Computed values

When dissociative electron attachment to gas-phase RhCl(CO) producing RhCl⁻ and CO is calculated with ωB97M-V//ωB97X-D3(BJ) (remark: not checked against measurements; a ground state's spin is unsure; spin-contaminated), the thermochemical reaction threshold ΔE(0 K) is 0.19 eV.
When the gas-phase dissociative electron attachment e⁻ + Hf(CF3)(OMe)3 → Hf(CF3)(OMe)2⁻ + OCH3 is calculated with PBE0-D3(BJ)//ωB97X-D3(BJ) (remark: not checked against measurements), the thermochemical reaction threshold ΔE(0 K) is 4.57 eV.